Calculated properties

AgCuAl2 (Imm2), (100)-oriented surface, 4.4 Å film by DFT-r2SCAN (remark: doubtful: it includes the strain energy of another functional's geometry) -> γ_surf 1.2 J/m^2
GeSiO4 (C2221), (110) surface, 5.1 Å film by MACE-MPA-0 (machine-learned potential) -> γ_surf 0.6 J/m^2
CaSr3 (Pm-3m), (111) surface, 13.6 Å film by SevenNet-l3i5 (machine-learned potential) -> γ_surf 0.1 J/m^2
cobalt monoboride (Pnma), (100)-oriented surface, 7.7 Å film by SevenNet-0 (machine-learned potential) -> γ_surf 2.6 J/m^2
rock-salt hafnium nitride, (001)-oriented surface, 4.5 Å film by WC (remark: doubtful: it includes the strain energy of another functional's geometry) -> γ_surf 1.8 J/m^2
rock-salt yttrium arsenide (Fm-3m), (001)-oriented surface, 14.6 Å film by DFT-PBEsol -> γ_surf 0.8 J/m^2
Mn3Ir (P63/mmc), (10-10)-oriented surface, 13.3 Å film by DFT (LDA) (remark: doubtful: it includes the strain energy of another functional's geometry) -> γ_surf 3.3 J/m^2
ZnTe (F-43m), (110) surface, 6.4 Å film by PET-OMat-S (machine-learned potential) -> γ_surf 0.3 J/m^2 [experimental value: surface energy = 0.56 J/m² ((110) face, fracture energy, fracture experiments)]
In2AlP2As (Imm2), (100)-oriented surface, 8.3 Å film by DFT-PBE -> γ_surf 0.6 J/m^2
TiTa3C3 (R3m), (11-20)-oriented surface, 6.1 Å film by DFT (LDA) -> γ_surf 3.9 J/m^2
selenium (Pbam), (110)-oriented surface, 10.9 Å film by DFT (LDA) (remark: doubtful: it includes the strain energy of another functional's geometry) -> γ_surf 0.2 J/m^2 [experimental value: Se (P3121): mean surface energy = 0.291 J/m² (sessile drop)]
rock-salt hafnium carbide, (110)-oriented surface, 9.9 Å film by PET-OMat-S (machine-learned potential) -> γ_surf 3.3 J/m^2 [experimental value: HfC (phase not stated): mean surface energy = 2.13 J/m² (1723 K, multiphase equilibrium)]
Al3PAsSb (Cm), (010)-oriented surface, 8.2 Å film by DFT-PBEsol -> γ_surf 0.7 J/m^2
TiNbRu4Al2 (R-3m), (10-10)-oriented surface, 6.2 Å film by PET-MAD-S 1.6 (machine-learned potential) -> γ_surf 3.1 J/m^2
Pd2Ni3 (C2/m), (001)-oriented surface, 10.9 Å film by MACE-MPA-0 (machine-learned potential) -> γ_surf 1.9 J/m^2
AuTl2 (I4/mcm), (101)-oriented surface, 8.9 Å film by DFT-r2SCAN (remark: doubtful: it includes the strain energy of another functional's geometry) -> γ_surf 0.3 J/m^2